Q: What does rev-vdW-DF2 give for chlorine loss from adsorbed SiClF (SiClF* → SiF* + Cl*) on the Si/Ti-terminated C54-TiSi2(131) slab with bulk axes a < b < c (remark: this method missed its lab check; no saddle was found on the path)?
A: The energy of the proposed path's top above the adsorbed reactant is 0.02 eV.